LAK on r²SCAN geometries gives an In atom (bonded to 5 O at 2.06 to 2.24 Å) in amorphous 2:1:1 indium-gallium-zinc oxide (undefected host, quenched structure no. 5) (remark: such values missed their lab check, which had only other elements; a learned potential made the glass) a ¹¹⁵In nuclear quadrupole coupling constant (C_Q) of 244 MHz.